Simulation summary

* potassium ruthenium germanide (KRu₂Ge₂) (Fddd): DFT-r2SCAN net magnetization 0.00 μ_B/atom